Q: What does DFT (r2SCAN) give for ScPt2Cd (P4/mmm, #123) (external pressure of 10 GPa)?
A: The unit-cell edge length a is 3.359 Å, the lattice parameter c is 5.826 Å, the density ρ is 13.83 g/cm3, the mean nearest-neighbour (NN) spacing is 2.782 Å, the d_min(Pt–first shell) is 2.777 Å and the d_max from Pt to its first coordination shell is 2.949 Å.